Formula, Symmetry, System, Theory, Remark, Result
"elementary step CH₃CH(CH₃)OH* ⟶ CH₃C(CH₃)OH* + H* on a Ru(0001) surface precovered with trimethylenemethane, C(CH2)3, at 2.9 nm⁻²", -, "1.02 nm² cell, tmm: trimethylenemethane", r²SCAN+rVV10//rev-vdW-DF2, the same calculation in rev-vdW-DF2 missed its lab check on clean surfaces' barriers, activation energy from the adsorbed reactant 1.13 eV; saddle-point energy with respect to the gaseous reactant 0.73 eV
"β-phase Si₃N₄(0001) (areal densities: OH 6.0 nm⁻², NH 6.0 nm⁻²)", -, "ordered monolayer of the silanetriol C11H24O3Si (O-H* + R-Si(OH)3 → O-Si(OH)2R* + H2O, R = undec-10-enyl), areal density 4 nm⁻², 2-molecule supercell", optB88-vdW on rev-vdW-DF2 geometries, "not checked against measurements; the silanes aren't cross-linked; the uncoated surface has a lower, rebuilt form", SAM formation energy per molecule vs the unfunctionalized surface and gas-phase precursor (negative if exothermic) -1.44 eV
Ta₂C (tantalum carbide), P3̄m1, potassium dopant on a tantalum site, PBEsol on r²SCAN geometries, not checked against measurements, "K impurity formation energy, referenced to bulk K and bulk Ta 7.62 eV"
cubic Y₂O₃, Ia3̄, "titanium dopant on an yttrium site, charge 0, spin 1/2, on the Y site with 6 O at a mean 2.28 Å, about S6 symmetry, nucleus: Ti with 6 O at 2.14 to 2.16 Å, part of the defect and with the most spin", HSE06 hybrid DFT, not checked against measurements, quadrupole coupling constant eQV_zz/h for titanium-47 -29.5 MHz; nuclear quadrupole coupling asymmetry η 0.00
reaction H2* + I* → HI* + H* on Al/Cu-terminated θ-CuAl2(101), -, -, rev-vdW-DF2, not checked against measurements, "energy change of the surface reaction, each species adsorbed on its own 1.23 eV"
V_Si near the SiO₂/4H-SiC(11̄00) interface, -, "4-fold C-coordinated site in 4H-SiC, 2.8 Å away from interface 1", TASK, one site in one model; the defect moves or rebonds away from this site; the same calculation in HSE06 missed its lab check, effective correlation energy U for defect charge q = +1 0.97 eV; effective correlation energy U for defect charge q = 0 -1.03 eV; effective correlation energy U for defect charge q = -1 1.02 eV
α-Ga₂O₃ (R-3c) doped with Nb on 1.56% of the Ga sites (6.5×10²⁰ cm⁻³), -, "periodic charge-neutral doping, pristine r2SCAN lattice constants, SOC not included", LAK on r²SCAN geometries, "the same calculation in HSE06 missed its lab check; dopant states pin the Fermi level, so the carrier count is an estimate", "c-axis optical effective mass of the undoped host at the same electron density in the rigid-band approximation 0.278 m0; optical effective mass for E ⊥ c (pure host, rigid bands, equal electron count) 0.266 m0"
Fe cluster with 3 atoms on Rh(111), -, "minimum-energy configuration found, non-reacted with the surface", RPBE, the same calculation in r2SCAN+rVV10 missed its lab check, "E_b = [n E_adatom/slab − E_cluster/slab − (n − 1) E_slab]/n 0.17 eV; single-atom removal energy, referenced to an isolated adatom on the surface 0.37 eV; energy per atom above the bulk-metal reference 0.53 eV; average energy per atom needed to remove all atoms of the cluster from the surface to vacuum as free atoms 3.73 eV"